DFT results

| Formula | Symmetry | System | Functional | Tensile surface stress τ averaged over in-plane directions [N/m] |
|---|---|---|---|---|
| tetragonal BaCrS₂(101) slab | P4/nmm | Ba termination above S | r²SCAN | -1.0 |
| trigonal zinc sulphide (ZnS) | P3m1 | (112̄0) face, ZnS termination above ZnS | r²SCAN | 0.2 |
| orthorhombic O₃PdSr₂(001) slab | Immm | O termination above Sr | r²SCAN | 2.0 |
| Pd9Te4 | P21/c | (110) surface, ending in 3 Pd over Pd | r²SCAN | 1.3 |